Calculated properties

## K2Cu4Co2S5 in I4/mmm
PBEsol results
shear modulus: 30 GPa
Young's modulus: 76 GPa

## Fe$_6$MoTi$_2$ in R$\bar{3}$m
r²SCAN results
shear modulus: 93 GPa
Young's modulus: 233 GPa

## Ni$_4$PbTl$_3$O$_{14}$ in R$\bar{3}$m
r²SCAN results
shear modulus: 52 GPa
Young's modulus: 143 GPa

## VCuLi₂O₄ in #33
r2SCAN+U results
shear modulus: 31 GPa
Young's modulus: 83 GPa